Computed values

Q: What does rev-vdW-DF2 give for the band of the rock of NH2 bonded to Hf and Si (mixed with the twist of NH2 bonded to Hf and Si; one mode per cell) at the reacting site after the step N-H* + HfI4 → N-HfI3* + HI on β-Si$_3$N$_4$(0001) (NH$_2$: 6.0 nm⁻², NH: 6.0 nm⁻²) (1.5 nm² cell) (remark: not checked against measurements; the product may have lower forms; less sure, as it couples to atoms that were held)?
A: The out-of-plane IR intensity per cell is 1.2 km/mol.

Q: What does rev-vdW-DF2 give for the band of the Si-O stretch of OH bonded to Si (mixed with the bend of OH bonded to Si; Si-O stretch of O bonded to Hf and Si; the higher in wavenumber of 2 such; 2 modes per cell) at the reacting site before the step O-H* + (O)2Hf(C5H5)(NMe2)* → (O)3Hf(C5H5)* + HNMe2 (earlier: HfCp(NMe2)3 binds at O-H and loses NMe2 as HNMe2, then the grafted group loses NMe2 as HNMe2 to another O-H) on a-SiO$_2$ with 4.1 surface OH sites per nm² (1.5 nm² cell) (remark: not checked against measurements; one small patch, and a learned potential made the glass)?
A: The out-of-plane IR intensity per cell is 11 km/mol.

Task: estimate the rev-vdW-DF2 result for the band of the Ge-H stretch of GeH3 bonded to Si (4 modes per cell) at the reacting site after the step Ge2H6(g) → GeH3* + GeH3* (at two top atoms that face each other across a trough (bare Si and bare Si)) on Si(110) covered with hydrogen except at the reacting site (1.3 nm² cell) (remark: not checked against measurements; the product may have lower forms).
Answer: out-of-plane IR intensity per cell 55 km/mol